DFT results

When one excess Au atom in niobium diboride (NbB₂) [P6/mmm, #191] (occupying a B site after displacing its B atom) is calculated with r2SCAN, the atomic magnetic moment of gold is 0 Bohr magnetons, the Ω_rel is 27.5 Å^3, the shortest Au-B interatomic distance is 2.05 angstrom and the shortest Au-Nb interatomic distance is 2.63 angstrom.